Simulation summary

Crystal; Space group; Case; Functional; Substitution energy [eV]
RbTlI2; R3m; substitutional Cd impurity at the Tl site, 1/7 substitution; DFT (PBEsol); 1.40